First-principles data

When intermetallic Pd9InSn2 (space group P-3m1, trigonal) is calculated with rev-vdW-DF2 (remark: doubtful: it includes the strain energy of another functional's geometry), the energy of mixing from Pd3Sn and Pd3In in the Pm-3m structure is 2.188 meV/atom.

When Sb4Se3 (space group Pnma, orthorhombic) is calculated with rVV10, the volume is 33 Å³/atom.

We ran LDA on SSe2TeZr2 (space group P3m1, trigonal) and found that its energy of formation is -1.3 eV/atom.

We ran SevenNet-0 (machine-learned potential) on the beryllium mercury cadmium sulfide BeHgCdS3 (space group Imm2, orthorhombic) and found that its shear modulus (Hill average) is 20.53 GPa, its Young's modulus (Hill average) is 55.37 GPa, its Poisson's ratio (Hill average) is 0.349, its longitudinal speed of sound in a polycrystal is 4.093 km/s, its transverse speed of sound in a polycrystal is 1.973 km/s and its elastic Debye temperature is 235.8 K.